The exchange of a host Si atom with a neighboring Si vacancy in Rh2Si (space group No. 62) (jump distance 3.5 Å, fractional displacement (0.45, -0.5, 0.21)) was studied in RPBE + a wind-force scattering model (remark: the same calculation in r2SCAN missed its lab check; its sign is often wrong in transition metals), where its electron-wind coefficient K = Z*_wind ρ for current along the jump (negative for a push along the electron flow) equals 106 μΩ·cm.